{"formula": "triclinic TlBi₂Cl₇ (thallium bismuth chloride)", "sg": "P1̄", "case": "neutral Cl vacancy (VCl) (site 5 of 7), 40-atom cell, from the pure elements", "xc": "HSE06", "remark": "doubtful: it includes the strain energy of another functional's geometry", "defect formation enthalpy ΔH_f [eV]": 2.6}
{"formula": "tetragonal intermetallic Ta₄W₃", "sg": "I4/mmm", "case": "neutral W vacancy (VW) (next to 4 Ta and 4 W), 35-atom cell, W-rich", "xc": "r2SCAN", "defect formation enthalpy ΔH_f [eV]": 3.9}
{"formula": "Sr3Ni4Sb4", "sg": "I-42m", "case": "neutral Ni-on-Sb antisite, 33-atom cell, from the pure elements", "xc": "r2SCAN", "defect formation enthalpy ΔH_f [eV]": 2.3}
{"formula": "tetragonal intermetallic Zr₂FePt₉", "sg": "P4/mmm", "case": "neutral Fe antisite on the Pt site (FePt) (site 4 of 4), 24-atom cell, from the pure elements", "xc": "r2SCAN", "remark": "not the ground state", "defect formation enthalpy ΔH_f [eV]": 0.5}
{"formula": "rhombohedral intermetallic Hf₃NbAl₈", "sg": "R3m", "case": "neutral Nb antisite on the Al site (NbAl) (site 2 of 4), 48-atom cell, from the pure elements", "xc": "r²SCAN+SOC", "remark": "doubtful: it includes the strain energy of another functional's geometry", "defect formation enthalpy ΔH_f [eV]": 0.6}
{"formula": "tetragonal Ca₂Ir₂GaSi (calcium iridium gallium silicide)", "sg": "P4mm", "case": "neutral Ir antisite on the Ca site (IrCa) (8-fold site), 24-atom cell, from the pure elements", "xc": "r2SCAN", "defect formation enthalpy ΔH_f [eV]": 2.8}
{"formula": "TiMnO4", "sg": "P2/c", "case": "neutral Mn-on-Ti antisite, 24-atom cell, from the pure elements", "xc": "PBEsol", "remark": "not the ground state", "defect formation enthalpy ΔH_f [eV]": 4.2}
{"formula": "Zr3PdCu2Al3", "sg": "P31m", "case": "neutral Zr-on-Al antisite, 27-atom cell, from the pure elements", "xc": "rVV10", "remark": "doubtful: it includes the strain energy of another functional's geometry", "defect formation enthalpy ΔH_f [eV]": 2.2}